Simulation summary

compound  symmetry  case  functional  remark  result
rhombohedral lanthanum aluminate  R$\bar{3}$c  pair made of a H interstitial and a H interstitial, charge 0, Ci symmetry, local vibrational mode: the 2nd highest of 5, a hindered rotation of H2, far from harmonic  DFT (r2SCAN)  -  harmonic isotopic wavenumber shift for H → D substitution at both H sites of the defect -522.6 cm⁻¹; H/D wavenumber ratio in the harmonic approximation on deuteration of both of the defect's hydrogen atoms 1.413
B1 lead sulfide  -  Ir-on-Pb substitution  r2SCAN+rVV10  -  d$_{NN}$(Ir–S) at q = +1 2.45 angstrom; off-center distance of the Ir dopant, charge state +1 0.01 angstrom; d$_{NN}$(Ir–S) at q = -3 2.31 angstrom; off-center distance of the Ir dopant, charge state -3 1.96 angstrom
the reaction Ir(cod)(Cp)* → Ir(cod)* + (Cp)* on Ir(111) precovered with 1.2 (Cp) per nm²  -  1.61 nm² cell, cod: 1,5-cyclooctadiene  harmonic transition-state theory on optB88-vdW//rev-vdW-DF2  the same calculation in rev-vdW-DF2 missed its lab check on clean surfaces' barriers; DFT didn't follow the whole path; may be too fast, as any rise to the separated fragments isn't counted  log10 of the forward rate coefficient in s⁻¹ at 200 °C 0.9; log10 of the forward rate coefficient in s⁻¹ at 300 °C 2.9; log10 of the forward rate coefficient in s⁻¹ at 400 °C 4.3
Si-Si bond cleavage in Si(SiH$_{3}$)$_{2}$(OH)-SiH$_{3}$ (a cluster model of silicon) by OH⁻ in aqueous solution  -  6 further explicit waters, etchant at 1 mol/L, associative path  ωB97M-V/SMD//B3LYP-D4  this method missed its lab check  Gibbs energy change ΔG for forming the prereaction complex from the separated reactants at 25 °C -19.5 kJ/mol; relative Gibbs energy of TS1 (Si-O bond forming and H transfer, 25 °C, separated reactants taken as zero) 26.0 kJ/mol; relative free energy ΔG of the adduct IM1 at 25 °C (separated reactants taken as zero) 9.3 kJ/mol; ΔG(TS2, Si–Si cleavage) vs. separated reactants at 25 °C 19.2 kJ/mol; relative free energy of the bond-cleaved second intermediate bearing a new group on its center (25 °C, sum of isolated reactants set to zero) 2.1 kJ/mol; ΔG(TS3, H transfer) vs. separated reactants at 25 °C 4.7 kJ/mol
bare Ni(111) slab  -  N atom (in NH2; bonded to 2 H, and to 2 Ni of the surface; one of 2 alike) of the adsorbed product of the step N2H4 → NH2* + NH2* (N2H4 dissociates at its N-N bond), coverage 1.20 per nm²  RPBE ΔSCF on r2SCAN+rVV10 geometries  the product may have lower forms  N 1s binding energy (referenced to the Fermi level, calibrated to one measured line) 397.88 eV
B–O bond breaking by OH⁻(aq) in the B(OH)$_{2}$-OSi(OH)$_{3}$ cluster model of borosilicate glass  -  2 further explicit waters, etchant at 1 mol/L, associative path  ωB97M-V/SMD//B3LYP-D4  this method missed its lab check  electronic energy of the post-reaction complex with respect to the separated reactants -99.8 kJ/mol
reaction WOCl$_{4}$(g) + 2 H$_{2}$(g) → W(s) + 1/2 O$_{2}$(g) + 4 HCl(g)  -  -  optB88-vdW//rev-vdW-DF2  this method missed its lab check, putting depositions too far uphill  ΔE$_{elec}$ of reaction 4.10 eV; reaction free energy at 200 °C with each gas at 1 bar 3.01 eV; reaction free energy at 300 °C with each gas at 1 bar 2.79 eV; reaction free energy at 400 °C with each gas at 1 bar 2.57 eV
the reaction SiHCl3* → SiHCl2* + Cl* on Si-terminated C54-TiSi2(111) precovered with 8.8 Si per nm²  -  1.36 nm² cell  optB88-vdW//rev-vdW-DF2  not checked against measurements  reaction energy at infinite separation of the adsorbed species -0.43 eV
a-GaZnO (Ga:Zn = 1:5)  -  O atom (of a hydroxyl; neighbours Ga at 1.90 Å (which has 4 O), Zn at 2.08 Å (4 O), Zn at 2.26 Å (5 O); H at 1.012 Å; 1.01 Å from the defect) at interstitial H (charge +1; as a hydroxyl; nearest metals Ga at 2.4 Å, Zn at 2.4 Å, Zn at 2.5 Å, Ga at 2.6 Å and Zn at 2.7 Å), 1 eV broadening, energy scale calibrated to ZnO's measured peak  r2SCAN with half a core hole  not checked against measurements; a learned potential made the glass  peak absorption cross section at the oxygen K edge (1st peak out of 3) 1.26 Mb; O K-edge XAS peak cross-section (peak 2 of 3) 1.26 Mb; O K-edge XANES peak cross-section (peak 3 of 3) 0.54 Mb
hydroxylated ($\bar{1}$11) surface of monoclinic HfO$_{2}$ with 2.3 terminal and 2.3 bridging OH groups per nm²  -  F atom (bonded to Hf of the surface; accepting an H bond from O) of reacted SiMe3F (split into C3H9Si (on O) and F (on Hf)), coverage 0.76 per nm²  PBEsol ΔSCF on r2SCAN+rVV10 geometries  its lab check passed, but had no case like this; other products may be lower  F 1s BE (vs. E$_{vac}$ of the adsorbate-free surface, one-point calibration to experiment) 689.28 eV
conversion of Si(NH$_{2}$)(NHSiH$_{3}$)$_{3}$ and H$_{2}$O$_{2}$ to SiH$_{3}$(NH$_{2}$) and Si(NH$_{2}$)(OOH)(NHSiH$_{3}$)$_{2}$ in an aqueous medium  -  undissociated molecules at 1 mol/L in pure water, no explicit solvent  DLPNO-CCSD(T)/CBS//B3LYP-D4 plus ωB97M-V/SMD solvation  checked against only a few measurements  change in Gibbs energy on reaction at 25 °C -24.0 kJ/mol
Si-H bond breaking of Si(GeH$_{3}$)$_{3}$-H, modeling SiGe, by HF together with H$_{3}$O⁺ in aqueous medium  -  3 further explicit waters, etchant at 1 mol/L, its parts already together, direct path with no adduct  B3LYP-D4/C-PCM  this method missed its lab check  free energy rise between the two structures that determine the ωB97M-V barrier (25 °C) 123.5 kJ/mol
amorphous oxide with a metal composition of In:Ga:Zn = 3:1:1  -  O atom (bonded to 3 In and 1 Zn; 3.66 Å from the defect) at an O vacancy holding one H (charge -1; as H on metal; the missing O was bonded to 2 In and 2 Zn; nearest metals Zn at 1.9 Å, In at 2.2 Å, In at 2.3 Å, Zn at 2.3 Å and Zn at 3.0 Å)  LAK on r2SCAN geometries  such values missed their lab check; a learned potential made the glass; it may ionize in a larger cell; metals trap two of the electrons, and in HSE06 such forms are almost never as stable as charge +1; the sign means little, as η is near 1  nuclear quadrupole coupling constant C_Q of ¹⁷O -1.91 MHz
a-InGaO (In:Ga = 1:1)  -  In atom (bonded to 6 O; 3.18 Å from the defect) at interstitial H (charge -1; as H on metal; nearest metals In at 1.8 Å, In at 2.1 Å, Ga at 2.7 Å, In at 3.2 Å and Ga at 3.4 Å)  LAK on r2SCAN geometries  such values missed their lab check, which had only other elements; a learned potential made the glass; usually not the lowest form at this charge; includes a lasting rearrangement of the glass  ¹¹⁵In nuclear quadrupole coupling constant (C_Q) 207 MHz
Pmc21 MgZnO$_{2}$ doped with 2.6×10^21 cm^-3 W on Zn sites (12.5% substitution)  -  ordered alloy, periodic array of neutral dopants, at the undoped r2SCAN lattice, site symmetry m, no spin-orbit coupling  HSE06 on r2SCAN geometries  not checked against measurements; the host is distorted throughout the cell; another form is close in energy, and other methods may prefer it; the valence band edge is ill-defined  calculated lowest maj.-spin in-gap IB mean energy, E − E$_{VBM}$ 2.17 eV; calculated lower edge of the lowest majority-spin in-gap impurity band relative to the VBM 1.65 eV; calculated lowest majority-spin in-gap IB top above the VBM 2.32 eV; electron filling of the lowest-lying majority-spin impurity band within the bandgap 100 %; localization on W of the lowest majority-spin impurity band in the gap 8 %; share on W's neighbours of the lowest majority-spin impurity band in the gap 3 %
reactant complex of the gas-phase abstraction Rh(MeCp)(chd) + Cl → Rh(cyclo[C(CH2)CHCHCHCH])(chd) + HCl  -  doublet; chd: 1,3-cyclohexadiene  r2SCAN-D4//ωB97X-D3(BJ)  not checked against measurements  relative enthalpy at 298 K (vs. separated reactants) -200.2 kJ/mol
transition structure for formation of PtHCl(CO)₂ and GeH₃Cl via gas-phase ligand exchange of PtCl₂(CO)₂ with GeH₄  -  step 2 of the 2-step path with 2S+1 = 1  ωB97X-D3(BJ)  -  interatomic distance R(Pt-Cl) for the bond cleaved during the reaction 2.59 angstrom; Mayer bond order of the reaction's scissile Pt–Cl bond 0.29; interatomic distance R(Ge-H) for the bond cleaved during the reaction 2.84 angstrom; Mayer bond order of the reaction's scissile Ge–H bond 0.08; Pt–H distance (bond formed in the reaction) 1.56 angstrom; Mayer bond order of the new Pt–H bond made by the reaction 0.80
substrate-free (11$\bar{2}$0) slab of 12 cation planes cut from hexagonal La$_{2}$O$_{3}$ (space group P-3m1)  -  indexed on a 3.9 × 3.9 × 6.1 Å cell, bare  r2SCAN+rVV10  the same calculation in HSE06 missed its lab check; the k-mesh can miss a band edge  IP (bulk VBM, average of both sides) 4.36 eV
amorphous oxide with a metal composition of In:Ga:Zn = 1:4:1  -  O atom (bonded to 3 Ga; 2.83 Å from the defect) at an O vacancy holding one H (charge +1; as H on metal; the missing O was bonded to 1 In, 2 Ga and 1 Zn; nearest metals Ga at 1.8 Å, Zn at 2.1 Å, Ga at 2.3 Å, In at 2.4 Å and Ga at 3.5 Å)  LAK on r2SCAN geometries  such values missed their lab check; a learned potential made the glass  nuclear quadrupole coupling constant C_Q of ¹⁷O 4.66 MHz
amorphous In-Ga-Zn oxide (In:Ga:Zn = 5:1:3)  -  O atom (bonded to 2 In and 2 Zn; 2.53 Å from the defect) at interstitial H (charge -1; as H on metal; nearest metals Zn at 1.7 Å, In at 1.9 Å, Zn at 2.5 Å, Ga at 2.9 Å and In at 3.2 Å)  HSE06 on r2SCAN geometries  such values missed their lab check; a learned potential made the glass; usually not the lowest form at this charge  nuclear quadrupole coupling constant C_Q of ¹⁷O 3.99 MHz
(111) surface of CoSi$_{2}$, terminated by a Si-Co-Si trilayer and initially bare, after adsorbing 12.8 S per square nanometre  -  1.10 nm² cell  rev-vdW-DF2//r2SCAN+rVV10  a rebuilt layer, which a real surface needn't reach  Φ 5.56 eV; work function change relative to the unmodified surface 0.26 eV
elementary step MoBr* → Mo* + Br* over the silicon-terminated (112) facet of tetragonal MoSi$_{2}$ with oxygen preadsorbed at 12.1 atoms nm⁻²  -  1.24 nm² cell  harmonic transition-state theory on rev-vdW-DF2  this method missed its lab check on clean surfaces' barriers; the surface itself rearranges; the layer rearranges into a higher form than its reference, and a lower one may exist; an adsorbed atom has sunk below the surface; the layer has a lower arrangement that the search missed; may include a further rebuilding of the surface  log10 of the reverse reaction rate per site in s⁻¹ at unit coverages and 300 °C 6.4
amorphous Zr2Al2O7  -  reaction Zr-O + H2 → Zr-H + H-O of one molecule with one Zr-O bond, at one 2.16 Å bond picked as typical, with the attacked Zr bonded to 6 O, and the leaving O to 1 Al and 2 Zr at angles of 117° and 125° to the bond  r2SCAN+rVV10  this method missed its lab check on reaction energies; a learned potential made the glass; other bonds change too; the search is unsure in glasses with a metal; the attacked bond doesn't fully break  ΔG$_{r}$ (T = 25 °C, p$_{i}$ = 1 bar for every gas) 2.20 eV; ΔG$_{r}$ (T = 400 °C, p$_{i}$ = 1 bar for every gas) 2.70 eV; ΔG$_{r}$ (T = 900 °C, p$_{i}$ = 1 bar for every gas) 3.38 eV
layered hexagonal (held flat) AlN with Mg on 8.33% of the cation sites and Ti on 8.33% of the cation sites  -  clamped to the wurtzite phase's (0001) plane at +3% biaxial strain, one quasi-random Al40Mg4Ti4N48 cell  r2SCAN+rVV10  not checked against measurements  energy relative to the wurtzite film 121.8 meV per formula unit